Simulation summary

formula	space group	case	theory	electron work function [eV]
TiPtCuAl3	Amm2	(010) surface, 3.7 Å film	PBE	3.9